- V_O–2F complex near the a-SiO2/a-InGaZnO4 interface in model 2, 6.6 Å into the amorphous InGaZnO4 from interface 1: HISS (remark: one site in one model; shallow levels aren't counted) stable charge state across the a-InGaZnO4 band gap 0.00 e
- V_O with added H near the a-Al2O3/a-InGaZnO4 interface, 6.4 Å into the amorphous InGaZnO4 from interface 1: HSE06 (remark: one site in one model; shallow levels aren't counted; the passivant doesn't stay bonded at the defect; includes a wider rearrangement of the stack) stable charge state across the a-InGaZnO4 band gap 3 e